First-principles data

Q: What does vdW-DF2 give for the H2O/cubic TaN(100) adsorption system (bare surface, distorted) (molecular adsorption, coverage 0.65 nm⁻²) (remark: the thin slab distorts; the surface is metastable, as it has a lower form; at best metastable, as a reacted form is lower in r2SCAN+rVV10)?
A: The shortest O-Ta bond length between adsorbate and surface is 2.32 Å.